Computed values

crystal, space group, case, method, remark, result
Au on Ni's site in amorphous Ni60Nb40, -, mean over sites, RPBE on r2SCAN geometries, the same calculation in r2SCAN missed its lab check; a learned potential made the glass; only 2 sites gave a value; sites were chosen for an easy hop of the host's atom, "difference in vacancy-mediated diffusion activation energy from Ni self-diffusion, taken as barrier difference less vacancy binding energy -0.39 eV"
hexagonal lanthana, "P-3m1, no. 164", "O_i, net spin 0 μB at charge 0 and 1 μB at charge -1, in a metastable form at charge -1", r²SCAN, one charge is never the lowest (negative U); depends on the cell's size; the host itself traps this carrier about as well; this method missed its lab check, (0/−) defect level above the top of the valence band 4.18 eV; (0/−) defect level below the bottom of the conduction band 0.05 eV
bare Ir(111), -, "surface Ir atom (bonded to 9 Ir, and to C of the adsorbate; 0.1 Å above the adsorbate-free surface's top heavy atom; one of 3 alike) beside intact adsorbed Ir(acac)3, coverage 0.63 per nm²", RPBE ΔSCF on r2SCAN+rVV10 geometries, "its lab check passed, but had no case like this", "binding energy of the Ir 4f7/2 photoemission line (zero at the Fermi level, calibrated using one measured line) 60.43 eV; ΔE_B(Ir 4f7/2) relative to the substrate line -0.38 eV"
the gas-phase protolysis WOCl4 + HBr → WOBrCl3 + HCl, -, -, PW6B95-D3(BJ)//ωB97X-D3(BJ), the same calculation in ωB97M-V missed its lab check on activation energies, activation enthalpy ΔH‡ at 298 K for the singlet pathway from isolated reactants 35.5 kJ mol⁻¹